Task: estimate the r2SCAN result for VMnGaC [P-3m1].
Answer: bulk elastic modulus 175 GPa

Task: estimate the r2SCAN result for InF3 [Pm-3m].
Answer: bulk elastic modulus 97 GPa